At the PET-OMat-S (machine-learned potential) level, Rb2FeO4 (Cmcm) shows a wavenumber of the lowest-lying optical phonon at the Brillouin zone centre (negative if imaginary) of -155.1 1/cm. At the PET-OMAD-S (machine-learned potential) level, PtCd8 (I4/mmm) shows a wavenumber of the lowest-lying optical phonon at the Brillouin zone centre (negative if imaginary) of 58.03 1/cm. At the WC level, SrZrIrAl (No. 216) shows a wavenumber of the lowest-lying optical phonon at the Brillouin zone centre (negative if imaginary) of 112.2 1/cm. According to SevenNet-l3i5 (machine-learned potential), Ta5CuAl4 (No. 123) has a wavenumber of the lowest-lying optical phonon at the Brillouin zone centre (negative if imaginary) of 35.73 1/cm. According to MACE-MPA-0 (machine-learned potential), Mn2GeAl (No. 123) has a wavenumber of the lowest-lying optical phonon at the Brillouin zone centre (negative if imaginary) of 134.6 1/cm. According to DFT-PBEsol, Rb4CsI5 (No. 71) has a wavenumber of the lowest-lying optical phonon at the Brillouin zone centre (negative if imaginary) of 20.41 1/cm. According to MACE-MPA-0 (machine-learned potential), LiCu2SbSe4 (No. 121) has a wavenumber of the lowest-lying optical phonon at the Brillouin zone centre (negative if imaginary) of 55.91 1/cm. According to PET-OMat-S (machine-learned potential), HfSiGe2 (Amm2) has a wavenumber of the lowest-lying optical phonon at the Brillouin zone centre (negative if imaginary) of -77.80 1/cm. At the vdW-DF-cx level, GeSi7 (No. 115) shows a wavenumber of the lowest-lying optical phonon at the Brillouin zone centre (negative if imaginary) of 96.48 1/cm. According to SevenNet-l3i5 (machine-learned potential), UAsSe (No. 139) has a wavenumber of the lowest-lying optical phonon at the Brillouin zone centre (negative if imaginary) of 56.88 1/cm. According to PET-OMAD-S (machine-learned potential), Sn6GeSi3 (R3m) has a wavenumber of the lowest-lying optical phonon at the Brillouin zone centre (negative if imaginary) of 16.50 1/cm. According to MACE-MPA-0 (machine-learned potential), PbGe2Si3N8 (No. 6) has a wavenumber of the lowest-lying optical phonon at the Brillouin zone centre (negative if imaginary) of 52.09 1/cm. At the r2SCAN+D3(BJ) level, SiHBr3 (P63) (at 2 GPa) shows a wavenumber of the lowest-lying optical phonon at the Brillouin zone centre (negative if imaginary) of 49.44 1/cm. According to SevenNet-l3i5 (machine-learned potential), Sc3Hf2TaPt6 (No. 65) has a wavenumber of the lowest-lying optical phonon at the Brillouin zone centre (negative if imaginary) of -45.59 1/cm. At the WC level, CsK2Au3Sb2 (No. 166) shows a wavenumber of the lowest-lying optical phonon at the Brillouin zone centre (negative if imaginary) of 35.93 1/cm. According to DFT (r2SCAN), Mn2In (No. 63) (remark: not the ground state; doubtful: it relaxed to a cell whose proportions differ from the given one's by over 8%) has a wavenumber of the lowest-lying optical phonon at the Brillouin zone centre (negative if imaginary) of 34.67 1/cm. According to HSE12s, FePtAl2 (P4/mmm) has a wavenumber of the lowest-lying optical phonon at the Brillouin zone centre (negative if imaginary) of 145.3 1/cm. At the MACE-MPA-0 (machine-learned potential) level, YGe3O6H3 (R3m) shows a wavenumber of the lowest-lying optical phonon at the Brillouin zone centre (negative if imaginary) of -81.27 1/cm. According to SevenNet-l3i5 (machine-learned potential), Sc4AsSe3 (No. 65) has a wavenumber of the lowest-lying optical phonon at the Brillouin zone centre (negative if imaginary) of 73.68 1/cm. According to DFT-PBEsol, LaAgF4 (No. 123) has a wavenumber of the lowest-lying optical phonon at the Brillouin zone centre (negative if imaginary) of 73.97 1/cm, a relative permittivity ε_r (electronic contribution, averaged over directions) of 2.812, a mean long-wavelength refractive index of 1.677 and an optical birefringence (extraordinary minus ordinary) of -0.018. At the rVV10 level, C4H5BrN2O (No. 2) (at 3 GPa) shows a wavenumber of the lowest-lying optical phonon at the Brillouin zone centre (negative if imaginary) of -51.84 1/cm. At the SevenNet-0 (machine-learned potential) level, PbZn2SeTe2 (P3m1) shows a wavenumber of the lowest-lying optical phonon at the Brillouin zone centre (negative if imaginary) of 19.23 1/cm. At the MACE-MPA-0 (machine-learned potential) level, Sc5In3 (C2/m) (remark: doubtful) shows a wavenumber of the lowest-lying optical phonon at the Brillouin zone centre (negative if imaginary) of 13.73 1/cm. At the DFT-PBEsol level, VZnCd2Al3 (C2/m) shows a wavenumber of the lowest-lying optical phonon at the Brillouin zone centre (negative if imaginary) of 28.22 1/cm. At the DFT-PBEsol level, LaPdPb2 (No. 63) shows a wavenumber of the lowest-lying optical phonon at the Brillouin zone centre (negative if imaginary) of -37.22 1/cm. At the GFN1-xTB (tight binding) level, SnSi5 (No. 156) shows a wavenumber of the lowest-lying optical phonon at the Brillouin zone centre (negative if imaginary) of 28.44 1/cm. At the hybrid DFT (HSE06) level, ScPd6Te (No. 123) shows a wavenumber of the lowest-lying optical phonon at the Brillouin zone centre (negative if imaginary) of 61.56 1/cm. According to DFT (r2SCAN), AgCuZnSiTe4 (I-4) has a wavenumber of the lowest-lying optical phonon at the Brillouin zone centre (negative if imaginary) of 43.04 1/cm. At the DFT-PBEsol level, In4GaN4As (No. 119) shows a wavenumber of the lowest-lying optical phonon at the Brillouin zone centre (negative if imaginary) of 36.37 1/cm. At the PET-OMat-S+D3(BJ) (machine-learned potential) level, C8H12O4 (No. 2) shows a wavenumber of the lowest-lying optical phonon at the Brillouin zone centre (negative if imaginary) of 75.96 1/cm. According to PET-OMat-S (machine-learned potential), Pb4Mg2Se5Te (No. 164) has a wavenumber of the lowest-lying optical phonon at the Brillouin zone centre (negative if imaginary) of 27.47 1/cm. According to DFT-PBEsol, TiW2Ga3 (No. 65) has a wavenumber of the lowest-lying optical phonon at the Brillouin zone centre (negative if imaginary) of -28.63 1/cm.